Computed values

1. (010)-oriented F6In2Zr surface (C2/m, monoclinic), 15.5-Å-thick slab: DFT-LDA (remark: doubtful: it includes the strain energy of another functional's geometry) surface energy 0.18 J m-2
2. Pt3Ga (I4/mcm), (101) surface, 6.7 Å film: GGA-PBEsol surface energy 1.78 J m-2
3. SrMgPd2 (R-3m), (11-20) surface, 9.0 Å film: HSE (remark: doubtful: it includes the strain energy of another functional's geometry) surface energy 0.84 J m-2
4. (100)-oriented As2HfS2Zr surface (Imm2, orthorhombic), 5.3-Å-thick slab: GGA-PBEsol surface energy 1.27 J m-2
5. (010)-oriented CoNiRu surface (Pmm2, orthorhombic), 5.3-Å-thick slab: vdW-DF-cx (remark: doubtful: it includes the strain energy of another functional's geometry) surface energy 3.32 J m-2
6. awaruite (FeNi3), (311) face, 4.2-Å-thick slab: EAM (force field) surface energy 2.05 J m-2
7. CuCd2GaS4 (Cm), (010) surface, 3.9 Å film: DFT-LDA (remark: doubtful: it includes the strain energy of another functional's geometry) surface energy 0.42 J m-2
8. CaO2 (Pna21), (010) surface, 3.6 Å film: PET-OMat-S (machine-learned potential) surface energy 0.86 J m-2
9. (11-20)-oriented C2N2NbZr3 surface (R-3m, rhombohedral), 6.4-Å-thick slab: vdW-DF (remark: doubtful: it includes the strain energy of another functional's geometry) surface energy 2.92 J m-2
10. LaPtPdIn (P-6m2), (11-20) surface, 9.2 Å film: HSE (remark: doubtful: it includes the strain energy of another functional's geometry) surface energy 1.11 J m-2
11. (110)-oriented Hf4Sc3Zr4 surface (Immm, orthorhombic), 7.7-Å-thick slab: GGA-PBEsol surface energy 1.62 J m-2
12. Y2NO (R-3m), (11-20) surface, 10.2 Å film: r²SCAN surface energy 1.94 J m-2